First-principles data

amorphous InGaZnO4 of low density (4.75 g/cm³), In atom (bonded to 5 O at 2.09 to 2.16 Å), defect-free, quenched sample 5
functional: r2SCAN with semicore states
remark: such values missed their lab check, which had only other elements; a learned potential made the glass
quadrupole coupling C_Q of ¹¹⁵In: 371 MHz

wurtzite GaN alloyed with Lu at 33.3% of the cation sites, cell relaxed to zero stress, single Ga₃₂Lu₁₆N₄₈ SQS, all units switched together via the layered hexagonal phase
functional: DFT-r2SCAN
remark: not checked against measurements
switching barrier: 247.0 meV per formula unit
energy of the reversed state relative to the start, with the dopants left in place: 1.5 meV per formula unit
spontaneous polarization (half the charge switched along c): 111.3 μC/cm²

gas-phase dissociative ionization e⁻ + Ru(CO)2(CNMe) → Ru(CO)(CNMe) + CO⁺ + 2 e⁻, CNMe: methyl isocyanide
functional: CCSD(T)//ωB97X-D3(BJ)
remark: not checked against measurements; a ground state's spin is unsure
thermochemical threshold energy at 0 K: 15.80 eV

amorphous multicomponent oxide with In, Ga and Zn cations in a mole ratio of 2:1:1, Ga atom (bonded to 4 O; 3.97 Å from the defect) at an O vacancy holding two H (charge +2; as one H on metal and a hydroxyl; the missing O was bonded to 1 In, 1 Ga and 1 Zn; nearest metals Ga at 1.8 Å, Zn at 2.1 Å, In at 2.1 Å, Ga at 3.0 Å and Zn at 3.6 Å)
functional: DFT-r2SCAN
remark: not checked against measurements; a learned potential made the glass; includes a lasting rearrangement of the glass; without the cell's charged background, about 0.2 eV higher per unit of positive charge; with the core hole its sign may differ
initial-state Ga 1s binding-energy shift (relative to its element's mean in the defect-free film): 0.28 eV
initial-state Ga 1s binding-energy shift (relative to the same atom without the defect): 0.06 eV

In ad-cluster of 6 atoms on Al(111), putative global minimum, unreacted with the surface
functional: DFT-PBEsol
remark: the same calculation in r2SCAN+rVV10 missed its lab check; a larger cell may hold a lower, longer shape; a cluster changed between flat and heaped in this method
binding energy per atom against isolated adatoms (positive if bound): 0.25 eV
energy to detach one atom as an isolated adatom: 0.34 eV
binding energy per atom against free atoms (positive if bound): 2.76 eV
energy to split into adsorbed clusters of 4 and 2 atoms: 0.45 eV
energy to split into adsorbed clusters of 3 and 3 atoms: 0.48 eV

180° DW on (100) in o-ZrO₂ (Pca21), tetragonal motif preserved, 0.5 u.c. polar-layer shift, strains ε_aa = 0% and ε_bb = +3% transverse to the polarization
functional: HSE06 on r2SCAN+rVV10 geometries
remark: not checked against measurements
calculated band gap (of a single domain, on the supercell's k-mesh): 5.44 eV
calculated band gap (with the walls, on the supercell's k-mesh): 5.48 eV
valence band edge relative to a single domain's: -0.02 eV
conduction band edge relative to a single domain's: 0.02 eV

SiCl₂I₂* → SiCl₂I* + I* on Si-terminated TiSi(210) (b < c < a)
functional: harmonic transition-state theory on optB88-vdW//rev-vdW-DF2
remark: the same calculation in rev-vdW-DF2 missed its lab check on barriers; the barrier may be too low, as DFT didn't follow the whole path; it probably has a faster way to split
log10 of the backward rate constant in s⁻¹ (300 °C, per site at unit coverages): 5.1
log10 of the reaction probability per collision from the gas (300 °C): 0.0

Rh (fcc) sigma-3 (111)[11̄0] symmetric tilt grain boundary containing C, most stable interstitial segregation site, A = 0.75 nm² per solute atom
functional: DFT-r2SCAN
remark: this method missed its lab check
segregation energy from an interstitial site in bulk Rh (negative if bound): 0.00 eV

the gas-phase ion-pair formation e⁻ + AsS → As⁺ + S⁻ + e⁻
functional: CCSD(T)//ωB97X-D3(BJ)
remark: not checked against measurements; an atom's spin-orbit lowering may be too small
thermochemical threshold energy at 0 K: 11.59 eV

Cl incorporated on the Si sublattice where Si-terminated CoSi₂(111) meets N-terminated WC-type TaN(0001) in a coincidence lattice, solute coverage 1 atom per 0.86 nm², 7:12 coincidence cell, 10.9° rotation, TaN strained -2.2% and -2.2%
functional: DFT-PBEsol
remark: the same calculation in r2SCAN missed its lab check; an idealized interface, with no sites tried inside the TaN; a lower structure may exist; the clean interface may be only metastable; the conductor would break within itself first; the fracture surfaces are metastable
Rice-Wang change in the work of separation per solute atom (negative if embrittling) (solute on the CoSi2 fracture surface): -2.10 eV

amorphous HfO2 with 6.7 F per nm², reaction F* + BuSH → SBu* + HF (BuSH = butanethiol), 1.19 nm² cell, gas at 10 Pa
functional: transition-state theory on ωB97M-V//r2SCAN+rVV10
remark: r2SCAN+rVV10 missed its lab check on sticking probabilities; one patch of a glass that a learned potential made; other bonds change too; the slab has a lower form
log10 of the reverse rate constant in s⁻¹ (250 °C): 7.3

Ir_1 on Ag(111)
functional: transition-state theory on RPBE with r2SCAN+rVV10's prefactor
remark: the same calculation in r2SCAN+rVV10 missed its lab check on barriers; only a scale, as the barrier is under 3 kT
rate per path of hopping in the easiest direction (25 °C): 1.3e+12 s⁻¹
rate per path of hopping in the easiest direction (100 °C): 1.4e+12 s⁻¹
rate per path of hopping in the easiest direction (250 °C): 1.4e+12 s⁻¹
rate per path of hopping in the easiest direction (400 °C): 1.5e+12 s⁻¹

NH₂/NH-terminated β-Si₃N₄(0001) (6.0 NH₂ nm⁻², 6.0 NH nm⁻²), band of the N-H stretch of weakly hydrogen-bonded NH bonded to two Si (one mode per cell) at the reacting site after the step N-H* + SiH2I2 → N-SiH2I* + HI, 1.5 nm² surface cell
functional: r2SCAN+rVV10
remark: not checked against measurements; the product may have lower forms
infrared intensity (per cell, field normal to the surface): 14 km/mol

OH-terminated amorphous SiO₂ (4.1 OH nm⁻²), reaction Mo(CO)6 → Mo(CO)5* + CO at a full inhibitor layer of HCOOH (bound by HCOOH + OH* → CHO2* + H2O; 4.1 per nm²), surface cell area 1.45 nm²
functional: ωB97M-V//r2SCAN+rVV10
remark: not checked against measurements; one patch of a glass that a learned potential made; the separated products may be too high; the slab has a lower form
reaction energy (from the separated reactants to the separated products): 0.70 eV

AlH₂(acac) on Ir(111), acac: acetylacetonate
functional: r2SCAN+rVV10//rev-vdW-DF2
remark: the same calculation in rev-vdW-DF2 missed its lab check on binding energies; a bond is so stretched that an adsorbate may be little more than its pieces
harmonic free energy of adsorption at 10 Pa (200 °C): -3.06 eV
harmonic free energy of adsorption at 10 Pa (300 °C): -2.78 eV
harmonic free energy of adsorption at 10 Pa (400 °C): -2.51 eV

elementary step CHCHCHCHC* → CHCHCHC* + CH* on RhAl(110) with mixed Al/Rh termination
functional: RPBE//rev-vdW-DF2
activation barrier from the adsorbed reactant: 1.72 eV

Hf3As2 in Pnma, r2SCAN structure, axes b < c < a
functional: r2SCAN + SOC + Boltzmann transport with a constant relaxation time
remark: the same calculation in r2SCAN missed its lab check on Hall coefficients for a constant mean free path
ordinary weak-field Hall coefficient at 295 K (negative if electron-like) (field along a): -10.5 ×10⁻¹⁰ m³/C
ordinary weak-field Hall coefficient at 295 K (negative if electron-like) (field along b): -42.8 ×10⁻¹⁰ m³/C
ordinary weak-field Hall coefficient at 295 K (negative if electron-like) (field along c): -5.15 ×10⁻¹⁰ m³/C
ordinary weak-field Hall coefficient at 295 K (negative if electron-like) (averaged over directions): -19.5 ×10⁻¹⁰ m³/C

bare bixbyite In2O3(111), reaction Hf(NMe2)4 → Hf(NMe2)3* + NMe2* (dissociative adsorption), 1.78 nm² supercell
functional: HSE06-D3(BJ)//r2SCAN+rVV10
remark: not checked against measurements; charge probably enters the slab's conduction band, so it's sensitive to the k-mesh and method
reaction energy (from the separated reactants to the product): -3.52 eV
reaction energy (from the separated reactants to the product, at the best site found): -3.75 eV

Si₂Ge≡Ge• centre near the SiO₂/relaxed Si₀.₅Ge₀.₅(001) interface, 0.9 Å into the Si0.5Ge0.5 from interface 1, total charge 0, reaction: Ge• + H2O → Ge-OH + H
functional: RPBE
remark: one path at one site in one model; the released atom ends up bonded, not free; not checked against measurements
energy of the initial state relative to the neutral dangling bond alone and H2O in the gas: 0.41 eV
energy of the transition state relative to the neutral dangling bond alone and H2O in the gas: 1.29 eV

reaction H2* + O* → OH* + H* on Mo/Si-terminated tetragonal MoSi2(110)
functional: harmonic transition-state theory on RPBE//rev-vdW-DF2
log10 of the forward rate constant in s⁻¹ (200 °C, per site at unit coverages): 1.7
log10 of the forward rate constant in s⁻¹ (300 °C, per site at unit coverages): 3.6
log10 of the forward rate constant in s⁻¹ (400 °C, per site at unit coverages): 4.8
log10 of the backward rate constant in s⁻¹ (300 °C, per site at unit coverages): 8.5

the gas-phase addition MoO2F2 + CH4 → Mo(CH3O)(OH)F2
functional: CCSD(T)//ωB97X-D3(BJ)
remark: not checked against measurements
reaction enthalpy at 298 K: 182.4 kJ/mol

sphalerite-type GaN with Zn and Zr occupying 16.7% and 16.7% of the cation sublattice, respectively, relaxed lattice parameters and positions (zero stress), one Ga₃₂Zn₈Zr₈N₄₈ SQS, no configurational averaging
functional: r2SCAN+rVV10
volume per cation site: 24.11 Å³

gas-phase dissociative ionization e⁻ + SnH3(NHMe) → SnH2(NHMe) + H⁺ + 2 e⁻
functional: ωB97M-V//ωB97X-D3(BJ)
remark: not checked against measurements
thermochemical threshold energy at 0 K: 16.50 eV

Mo(111) with adsorbed cyclo-C(CH₂CH₃)CH₂CH₂CH₂CHCH
functional: rev-vdW-DF2
net Bader charge on the adsorbate: -0.84 e
work function change on adsorption (one adsorbate per 1.2 nm²): -0.76 eV
highest harmonic wavenumber of the adsorbate: 3005 cm-1